Calculated properties

RbLaZnTe3 (space group C2/m) by r2SCAN -> volume per atom 37.7 Å^3/atom
FeAsO4(010) surface (space group Pnma) by r²SCAN+U -> IP 8.35 eV